At the rev-vdW-DF2 level, Ni(CH3C(O)CC(CH3)O) adsorbed on Al/Ni-terminated NiAl(110) shows a minimum Ni(ads)-Ni(surf) bond distance of 2.30 Å, a shortest interfacial Ni–Al bond, adsorbate Ni to surface Al of 2.33 Å, a shortest interfacial O–Al bond, adsorbate O to surface Al of 1.86 Å, a shortest interfacial C–Ni bond, adsorbate C to surface Ni of 2.03 Å, a d_max(C-C) within the adsorbate of 1.50 Å and a max. C-O bond length (adsorbate) of 1.34 Å.